- bare Ag(111), reaction H2 → H* + H* (dissociative adsorption), 1.15 nm² cell: r²SCAN+rVV10 zero-point energy correction to the activation energy from the adsorbed state -0.10 eV, ΔE<sub>ZPE</sub> of the TS with respect to the separated reactants -0.07 eV, zero-point vibrational contribution to ΔE<sub>ads</sub> in the pre-reaction state 0.02 eV, zero-point vibrational energy (ZPVE) correction to the reaction energy of the product relative to the separated reactants -0.01 eV
- hydroxylated bixbyite In2O3(111), with 3.4 bridging OH per nm², reaction O-H* + SiH2Cl2 → O-SiH2Cl* + HCl (first ligand exchange), 1.78 nm² cell: r²SCAN+rVV10 (remark: the saddle covers only part of the step) zero-point energy correction to the activation barrier from the adsorbed state 0.00 eV, change in zero-point energy from the separated reactants to the transition state 0.06 eV
- (101) surface of α-cristobalite SiO<sub>2</sub> with 4.9 Q³ silanols per nm², reaction O-H* + InEt3 → O-InEt2* + C2H6 (first ligand exchange), 1.63 nm² cell: r²SCAN+rVV10 zero-point energy correction to the activation barrier from the adsorbed state -0.10 eV, change in zero-point energy from the separated reactants to the transition state -0.07 eV, ΔZPE_ads (pre-reaction state) 0.03 eV, ZPE contribution to ΔE<sub>rxn</sub> (separated products relative to separated reactants) 0.04 eV
- β-Si<sub>3</sub>N<sub>4</sub>(0001) with 6.0 × 10¹⁴ Cl/cm² and 6.0 × 10¹⁴ NH/cm², etch step (*N)2(*NH)SiCl + HCl(g) → (*N)(*NH)SiCl2 + *NH (HCl breaking the Si-N back bond (to *N)), 1.50 nm² cell: r²SCAN+rVV10 (remark: the saddle covers only a later part of the step; the saddle may be that of another motion) ZPE correction to the activation energy from the adsorbed state 0.10 eV, ΔE<sub>ZPE</sub> of the transition state vs. separated reactants 0.12 eV
- bare In<sub>0.5</sub>Ga<sub>0.5</sub>As(110) slab, etch step *AsH2 + *AsH → *As + AsH3(g) (AsH3 forming from AsH2 and a neighbouring AsH; once the site has reacted with 3 HCl), 1.46 nm² cell: r²SCAN+rVV10 (remark: the alloy is an ordered stand-in; the initial surface may have a lower form; the saddle covers only a later part of the step) zero point correction to the reaction barrier -0.10 eV
- clean InAs(111)B-2×2, reaction HCl(g) → Cl* + H* (dissociative adsorption) at two atoms of one trimer (bare As and bare As), 1.92 nm² cell: r²SCAN+rVV10 zero-point energy correction to the activation energy from the adsorbed state -0.03 eV, ΔE<sub>ZPE</sub> of the TS with respect to the separated reactants 0.00 eV, zero-point vibrational contribution to ΔE<sub>ads</sub> in the pre-reaction state 0.03 eV, zero-point vibrational energy (ZPVE) correction to the reaction energy of the product relative to the separated reactants 0.03 eV
- hydroxylated α-Al2O3(0001), with 15.3 bridging OH per nm², reaction O-H* + AlMe2Cl → O-AlMe2* + HCl (first ligand exchange), 1.37 nm² cell: r²SCAN+rVV10 (remark: the saddle may be that of another motion) zero-point energy correction to the activation barrier from the adsorbed state -0.14 eV, change in zero-point energy from the separated reactants to the transition state -0.06 eV
- otherwise clean c(4×4)α-reconstructed GaAs(001), reaction AsH2C(CH3)3(g) + Cl* → AsHC(CH3)3* + HCl(g) (exchange with a surface group; the molecule's H atom bonds to the surface group's Cl atom, and the rest of the molecule stays on the surface) at a surface Ga atom, a neighbouring As bears H, the dimer is the middle one of its block, 1.28 nm² cell: r²SCAN+rVV10 zero-point energy correction to the activation energy from the adsorbed state -0.10 eV, ΔE<sub>ZPE</sub> of the TS with respect to the separated reactants -0.08 eV, zero-point vibrational contribution to ΔE<sub>ads</sub> in the pre-reaction state 0.02 eV, ZPE(separated products) − ZPE(separated reactants) -0.06 eV
- clean InSb(110), reaction CBr4(g) → CBr3* + Br* (dissociative adsorption; CBr3 goes to the Sb atom and Br to the In atom) at two bonded surface atoms (bare In and bare Sb), 1.80 nm² cell: r²SCAN+rVV10 (remark: its electronic state is in doubt) ZPE correction to the activation barrier, measured from an intermediate 0.03 eV, ΔE<sub>ZPE</sub> of the TS with respect to the separated reactants -0.02 eV
- α-AlF<sub>3</sub>(01-12) at its sixfold-coordinated site, ligand transfer F* + AlCl(CH3)2 → CH3* + AlFCl(CH3), which hands CH3 to a top Al atom (originally bonded to 6 F; already with 2 CH3 in place of as many F), 1.92 nm² cell: r²SCAN+rVV10 (remark: other bonds change too) zero-point correction to the activation barrier from the adsorbed state 0.01 eV, ZPVE correction to the saddle-point energy relative to isolated reactants 0.04 eV, ZPVE correction to ΔE<sub>rxn</sub> (separated products relative to separated reactants) 0.05 eV
- NH<sub>2</sub>/OH/NH-terminated a-Si<sub>2</sub>N<sub>2</sub>O (1.7, 3.4 and 3.4 groups/nm², respectively), etch step (*N)(*O)2SiF + HF(g) + H2O(g) → (*N)(*O)SiF2 + *OH + H2O(g) (HF breaking the Si-O back bond, with H2O as the proton's relay), at the Si that starts bonded to F at 1.59, O at 1.62, O at 1.62 and N at 1.70 Å, whose 1.62 Å bond breaks, 1.18 nm² cell: r²SCAN+rVV10 (remark: one patch of a glass that a learned potential made; one site of one small amorphous model; the surface is metastable, as it has a lower form) ZPE correction to the activation energy from the adsorbed state -0.06 eV, ΔE<sub>ZPE</sub> of the transition state vs. separated reactants 0.12 eV, zero-point contribution to the pre-reaction co-adsorption energy of the two molecules 0.18 eV
- β-ZrF<sub>4</sub> (100) surface, ligand transfer F* + Ga(CH3)3 → CH3* + GaF(CH3)2, which hands CH3 to a top Zr atom (originally bonded to 6 F), 1.54 nm² cell: r²SCAN+rVV10 zero-point correction to the activation barrier from the adsorbed state -0.02 eV, ZPVE correction to the saddle-point energy relative to isolated reactants 0.07 eV, change in zero-point energy on adsorption, before reaction 0.09 eV, ZPVE correction to ΔE<sub>rxn</sub> (separated products relative to separated reactants) -0.02 eV
- otherwise clean GaN(10-10) under +1.5% in-plane strain, reaction H* + H* → H2(g) (recombinative desorption) at two bonded surface atoms (Ga-H and N-H), 1.35 nm² cell: r²SCAN+rVV10 change in activation barrier due to zero-point energy -0.15 eV, ZPE(separated products) − ZPE(initial state) -0.24 eV
- otherwise H-covered Si(001)-2×1, reaction GeH3C4H9(g) → GeH2C4H9* + H* (dissociative adsorption) at neighbouring atoms of two dimers in one row (bare Si and bare Si), 2.36 nm² cell: r²SCAN+rVV10 (remark: the saddle may be that of another motion) zero-point energy correction to the activation energy from the adsorbed state -0.04 eV, ΔE<sub>ZPE</sub> of the TS with respect to the separated reactants -0.04 eV
- hydroxylated HfO<sub>2</sub>(-111) of the monoclinic phase, with 2.3 terminal and 2.3 bridging OH groups per nm², reaction O-H* + O-SiH3* → (O)2SiH2* + H2 (later ligand exchange; following O-H* + SiH3(NiPr2) → O-SiH3* + HNiPr2; the grafted Si is bonded to two O of the surface), 1.31 nm² cell: r²SCAN+rVV10 (remark: the saddle covers only a later part of the step) ΔE<sub>ZPE</sub> for the activation barrier -0.10 eV
- adsorbate-free wurtzite ZnO(10-10), ligand transfer O* + GeF4 → O-GeF3* + F*, which hands F to a top Zn atom (originally bonded to 3 O), 1.34 nm² cell: r²SCAN+rVV10 (remark: the saddle covers only a later part of the step) zero-point correction to the activation barrier from the adsorbed state -0.02 eV, ZPVE correction to the saddle-point energy relative to isolated reactants 0.01 eV
- LaF<sub>3</sub>(0001) surface, ligand transfer F* + SiF2Cl2 → Cl* + SiF3Cl, which hands Cl to a top La atom (originally bonded to 9 F), 1.33 nm² cell: r²SCAN+rVV10 (remark: other bonds change too) zero-point correction to the activation barrier from the adsorbed state -0.01 eV, ZPVE correction to ΔE<sub>rxn</sub> (separated products relative to separated reactants) 0.02 eV
- Ge(100) 2×1 with both atoms of every dimer bearing one H, etch step Br(g) → Br (on its neighbour Ge), with none of the surface's bonds parted (the first reaction of Br• near the Ge-Ge back bond of (*Ge)GeBr3; once the site has reacted with 2 HBr), 1.28 nm² cell: r²SCAN+rVV10 (remark: its electronic state is in doubt; the etchant has already bound at the start; the saddle may be that of another motion) change in activation energy on including zero-point energy, with the barrier taken from the path's initial configuration -0.01 eV
- InF<sub>3</sub>(01-12) surface, ligand transfer F* + B(CH3)3 → CH3* + BF(CH3)2, which hands CH3 to a top In atom (originally bonded to 6 F), 1.17 nm² cell: r²SCAN+rVV10 zero-point correction to the activation barrier from the adsorbed state -0.03 eV, ZPVE correction to the saddle-point energy relative to isolated reactants 0.00 eV, change in zero-point energy on adsorption, before reaction 0.02 eV, ZPVE correction to ΔE<sub>rxn</sub> (separated products relative to separated reactants) -0.01 eV
- adsorbate-free TiN(100), reaction WF5* → WF4* + F* (further dissociation; following WF6 → WF5* + F*; the grafted W is bonded to one N of the surface), 1.16 nm² cell: r²SCAN+rVV10 (remark: its electronic state is in doubt) change in activation barrier due to zero-point energy -0.02 eV, difference in zero-point energy between products and reactants (products minus reactants) -0.01 eV
- bare anatase TiO2(001), etch step *TiCl3 + HCl(g) → *TiCl3-Cl + H (on 1 Cl) (HCl splitting its H-Cl bond; once the site has reacted with 3 HCl), 1.28 nm² cell: r²SCAN+rVV10 (remark: the saddle covers only a later part of the step; the surface is metastable, as it has a lower form) zero-point correction to the activation barrier from the adsorbed state -0.03 eV, ZPVE correction to the saddle-point energy relative to isolated reactants 0.05 eV
- diamond(100)-(2×1), with one H on each dimer atom, etch step (*C)2(*CH)CH + H2O(g) → (*C)(*CH)CH(OH) + *CH (H2O breaking the C-C back bond), 1.01 nm² cell: r²SCAN+rVV10 ZPE correction to the activation energy from the adsorbed state -0.01 eV, ΔE<sub>ZPE</sub> of the transition state vs. separated reactants 0.00 eV, vibrational zero-point correction to ΔE<sub>ads</sub> of the unreacted molecule 0.01 eV, change in zero-point energy from the separated reactants to the product 0.21 eV
- HfF<sub>4</sub>(100) surface, ligand transfer F* + Al(CH3)3 → CH3* + AlF(CH3)2, which hands CH3 to a top Hf atom (originally bonded to 6 F; already with 2 CH3 in place of as many F), 1.52 nm² cell: r²SCAN+rVV10 (remark: the saddle covers only part of the step; the saddle may be that of another motion) zero-point correction to the activation barrier from the adsorbed state 0.00 eV, ZPVE correction to the saddle-point energy relative to isolated reactants 0.10 eV
- otherwise uncovered germanium (001) surface with 2×1 periodicity, reaction F* + H* → HF(g) (recombinative desorption) at the two atoms of one dimer (Ge-F and Sn-H), 2.56 nm² cell: r²SCAN+rVV10 change in activation barrier due to zero-point energy -0.07 eV, ZPE(separated products) − ZPE(initial state) 0.02 eV
- bare Al(111), reaction F* + SiF3* → SiF4 (ligand's removal by a reducing agent's fragment; following SiF4 → SiF3* + F*; the grafted Si is bonded to one Al of the surface), 1.10 nm² cell: r²SCAN+rVV10 (remark: the reference surface isn't in its lowest form) change in activation barrier due to zero-point energy -0.02 eV
- otherwise H-covered Si(001)-2×1, with its top layer of Ge, reaction GeH2C4H9* → GeH3* + CH2C(CH3)2(g) (β-hydride elimination; the group's β H atom goes to the Ge atom that bore the alkyl) at the two atoms of one dimer (Ge-GeH2C4H9 and Ge-H), 2.36 nm² cell: r²SCAN+rVV10 ΔE<sub>ZPE</sub> for the activation barrier -0.20 eV, zero-point vibrational energy correction to the reaction energy with the products separated -0.20 eV
- H-covered 4H-SiC(11-20), reaction AlCH3(g) + H* → AlH(CH3)* (insertion in a surface bond) at a surface Si atom, 1.07 nm² cell: r²SCAN+rVV10 zero-point energy correction to the activation barrier from the adsorbed state 0.00 eV, change in zero-point energy from the separated reactants to the transition state 0.02 eV, ΔZPE_ads (pre-reaction state) 0.02 eV, zero-point energy correction to ΔE<sub>rxn</sub> (separated reactants → product) 0.03 eV
- hydroxylated rutile SnO2(110), with 4.7 terminal OH and 4.7 bridging OH per nm², reaction O-Sn(NMe2)3* + O3 → O-Sn(NMe2)2(NMeCH2-OOOH)* (oxidant's insertion; following O-H* + Sn(NMe2)4 → O-Sn(NMe2)3* + HNMe2; the grafted Sn is bonded to one O and one OH of the surface), 1.29 nm² cell: r²SCAN+rVV10 (remark: sensitive to the slab's thickness; the starting surface has a lower form) ZPE correction to the activation barrier, measured from an intermediate 0.01 eV, ΔE<sub>ZPE</sub> of the TS with respect to the separated reactants -0.08 eV, zero-point vibrational energy (ZPVE) correction to the reaction energy of the product relative to the separated reactants 0.15 eV
- bare Co(0001) surface, reaction Ti(NMe2)4 → Ti(NMe2)3* + NMe2* (dissociative adsorption), 0.84 nm² cell: r²SCAN+rVV10 (remark: crowded by its periodic images) zero-point energy correction to the activation energy from the adsorbed state -0.02 eV, ΔE<sub>ZPE</sub> of the TS with respect to the separated reactants -0.02 eV
- clean GaSb(110), reaction Ga(CH3)3(g) → Ga(CH3)2* + CH3* (dissociative adsorption; Ga(CH3)2 goes to the Sb atom and CH3 to the Ga atom) at two bonded surface atoms (bare Ga and bare Sb), 1.58 nm² cell: r²SCAN+rVV10 zero-point energy correction to the activation energy from the adsorbed state 0.02 eV, ΔE<sub>ZPE</sub> of the TS with respect to the separated reactants 0.06 eV, zero-point vibrational contribution to ΔE<sub>ads</sub> in the pre-reaction state 0.04 eV, zero-point vibrational energy (ZPVE) correction to the reaction energy of the product relative to the separated reactants 0.05 eV
- hydroxylated monoclinic-phase ZrO<sub>2</sub>(-111) at 4.5 bridging OH per nm², reaction O-H* + ZnEt2 → O-ZnEt* + C2H6 (first ligand exchange), 1.33 nm² cell: r²SCAN+rVV10 zero-point energy correction to the activation barrier from the adsorbed state 0.00 eV, change in zero-point energy from the separated reactants to the transition state -0.02 eV, ZPE contribution to ΔE<sub>rxn</sub> (separated products relative to separated reactants) 0.00 eV
- bare AlN(10-10) slab, etch step (*F)(*NH)AlF2 → the surface without it + AlF3(g) (AlF3 leaving; once the site has reacted with 3 HF), 0.93 nm² cell: r²SCAN+rVV10 (remark: it's only for a move to another site; the saddle may be that of another motion) zero-point correction to the activation barrier (from an intermediate) 0.00 eV